DFT results

Formula	Symmetry	Functional	Result
SrYPd4In2	P-6m2	r²SCAN	electrons per atom (filled shells, Y 4d) 1.9; band centre from the Fermi level (filled shells, Y 4d) -2.64 eV; electrons per atom (filled shells, Pd 4d) 9.4; band centre from the Fermi level (filled shells, Pd 4d) -3.04 eV; electrons per atom (filled shells, In 5s) 1.3; band centre from the Fermi level (filled shells, In 5s) -5.91 eV
La4NiIr3	Pmm2	r²SCAN	states at the Fermi level 0.44 per eV per atom
Mg2Pd3Sn2	R3m	r²SCAN	electrons per atom (filled shells, Pd 4d) 9.5; band centre from the Fermi level (filled shells, Pd 4d) -3.58 eV; electrons per atom (filled shells, Sn 5s) 1.5; band centre from the Fermi level (filled shells, Sn 5s) -7.94 eV; electrons per atom (filled shells, Sn 5p) 3.2; band centre from the Fermi level (filled shells, Sn 5p) -3.32 eV
Mg2Ni5AlB2	P4/mbm	r²SCAN	mean Bader charge (Mg) 1.62 e; mean Bader charge (Ni) -0.78 e; mean Bader charge (Al) 1.59 e; mean Bader charge (B) -0.46 e
Sc4C2F3	P-3m1	r²SCAN+rVV10	mean Bader charge (Sc) 1.75 e; mean Bader charge (C) -2.21 e; mean Bader charge (F) -0.86 e
Ca3LaRhO6	R-3c	r²SCAN	mean Bader charge (Ca) 1.58 e; mean Bader charge (La) 1.94 e; mean Bader charge (Rh) 1.18 e; mean Bader charge (O) -1.31 e
LaCoSb2	P4/nmm	r²SCAN	states at Fermi level with spin-orbit coupling 0.41 per eV per atom
K2UPuSe4	P2/m	r²SCAN+rVV10	net magnetic moment 0.00 μB per atom
LuCuSeS	P3m1	r²SCAN	electrons per atom (filled shells, Lu 5d) 1.9; electrons per atom (filled shells, Lu 4f) 14; band centre from the valence band top (filled shells, Lu 4f) -5.22 eV; electrons per atom (filled shells, Cu 3d) 9.8; band centre from the valence band top (filled shells, Cu 3d) -2.05 eV; electrons per atom (filled shells, Se 4p) 4.8
C31H32BrN3O3	P1	r²SCAN+rVV10	shear modulus 2.9 GPa; Young's modulus 8.1 GPa; Poisson ratio 0.39; density 1.47 g/cm³; hydrostatic bulk modulus 11.3 GPa; universal anisotropy index 7.6
La2Pd3CuSn4	P-4m2	r²SCAN	interband ε2 (3 eV) 9.7; interband ε2 (5 eV) 8.1
LiMoO2(AsO4)	P2_1	HSE	calculated least direct gap 4.05 eV; calculated band gap with spin-orbit coupling 4.05 eV
La2MgCoBi	P4/mmm	r²SCAN+rVV10	elastic constant (C11) 99.6 GPa; elastic constant (C12) 38.9 GPa; elastic constant (C13) 28.9 GPa; elastic constant (C33) 124 GPa; elastic constant (C44) 36.5 GPa; elastic constant (C66) 30.3 GPa
Sr2FeCrAsO3	P4/nmm	r²SCAN shifted to the HSE06 gap	refractive index at 589 nm (across c) 3.57; refractive index at 589 nm (along c) 2.91
zirconium magnesium molybdate (MgZrMo3O12)	Pna2_1	r²SCAN	electrons per atom (filled shells, Zr 4d) 1.6; band centre from the valence band top (filled shells, Zr 4d) -3.05 eV; electrons per atom (filled shells, Mo 4d) 3.4; band centre from the valence band top (filled shells, Mo 4d) -3.52 eV; electrons per atom (filled shells, O 2p) 4.8; band centre from the valence band top (filled shells, O 2p) -1.85 eV
Sr3MnTiO7	I4mm	r²SCAN+U	hole mass (in the ab plane) 3.2 m_e; hole mass (along c) 1.8 m_e
MgRhPt6	P4/mmm	r²SCAN	absorption of a small sphere in water (400 to 700 nm) 13 μm²/μm³; absorption of a small sphere in water (700 to 1350 nm) 2.7 μm²/μm³
Cu2ZrTeS2	C2/m	r²SCAN	nearest neighbours (Cu–S) 2.18 Å; nearest neighbours (Zr–S) 2.43 Å; nearest neighbours (Cu–Te) 2.62 Å
C2H3CdCl2N3S	P2_1/c	r²SCAN+rVV10 shifted to the HSE06 gap	refractive index at long wavelengths 1.84; electronic permittivity 3.37; refractive index at 589 nm 1.87; birefringence at long wavelengths 0.219; birefringence at 589 nm 0.241; Abbe number 31
Sc3BSe6	Cmc21	r²SCAN	mean electron effective mass 0.94 electron masses
Rb2AgTaS4	Fddd	r²SCAN+rVV10	field gradient Vzz (Ta) -4.66 ×10²¹ V/m²; field gradient's asymmetry (Ta) 0.03; quadrupole coupling size (Ta) 358 MHz; highest NQR line (Ta) 76.6 MHz; field gradient Vzz (S) 4.95 ×10²¹ V/m²; field gradient's asymmetry (S) 0.26
La3Sb2Te	Immm	r²SCAN+rVV10	permittivity at 633 nm (ε1) 10; permittivity at 633 nm (ε2) 7.3
La6Si2AsI3	C2/m	r²SCAN+rVV10	wavelength (dip in reflectance) 750 nm; reflectance (dip in reflectance) 22 %
zinc hypophosphite (Zn(H2PO2)2)	Pmma	HSE	calculated band gap 5.76 eV